First-principles data

Task: estimate the DD-RSH-CAM result for the point defect Se_O in molybdite (molybdenum(VI) oxide) (on the 4c site with 1 Mo neighbours at a mean 1.67 Å) (remark: this charge state isn't settled).
Answer: nearest-neighbor Se-Mo distance (charge state 0) 2.16 Å, displacement of Se from the lattice site in charge state 0 0.28 Å, nearest-neighbor Se-Mo distance (charge state -1) 2.16 Å and displacement of Se from the lattice site in charge state -1 0.28 Å